[r²SCAN+rVV10] Sc4SiPS2 (I-4m2) (remark: doubtful: it includes the strain energy of another functional's geometry): E_form = -1.79 eV/atom